First-principles data

Compound  Symmetry  System  Theory  Remark  Result
shimazakiite-4O (calcium pyroborate)  -  electrons as charge carriers  HSE06+SOC  -  600 K Seebeck coefficient when doped to 1e+18 carriers per cubic centimeter -504 uV/K; 600 K Seebeck coefficient when doped to 1e+19 carriers per cubic centimeter -308 uV/K; 600 K Seebeck coefficient when doped to 1e+20 carriers per cubic centimeter -132 uV/K
orthorhombic CdP₂(010) grown on cubic Bi₁₂SiO₂₀(100)  -  -  r2SCAN+rVV10 with HSE06 band edges  this method missed its lab check  electron barrier from Bi₁₂SiO₂₀ into CdP₂ 0.69 eV
tetragonal ScGeSe  P4/nmm  -  r²SCAN  -  luminous transmittance of a 10 nm thick film 38 %
tetragonal HfIrAuZn  I-4m2  -  r²SCAN  -  principal component of the electric field gradient at the hafnium site -5.41 ×10²¹ V/m²; magnitude of the Hf quadrupole coupling constant 441 MHz; maximum hafnium nuclear quadrupole resonance (NQR) frequency 94.4 MHz; principal component of the electric field gradient at the iridium site -17.0 ×10²¹ V/m²; Ir-site field-gradient asymmetry parameter 0.00
Eu2TeF2  I4/mmm  -  r2SCAN+SOC  -  mL(Eu) with spins along the c direction -0.012 μ_B; mL(Te) with spins along the c direction 0.005 μ_B; m_orb(Eu) for M ∥ a -0.028 μ_B; m_orb(Te) for M ∥ a 0.005 μ_B
monoclinic AgZnInSe₃  Cm  -  GW (G0W0 from r2SCAN)  -  computed minimum vertical gap between the valence and conduction bands 1.18 eV; computed Eg (with SOC) 1.16 eV; computed Eg^dir (with SOC) 1.16 eV
NpAs  Fm-3m  -  r²SCAN  -  N(EF) with SOC 0.18 per eV per atom
monoclinic K₂Hg₂NiBr₈  C2/m  -  r2SCAN+U+rVV10  -  net magnetic moment μ 0.00 μB/atom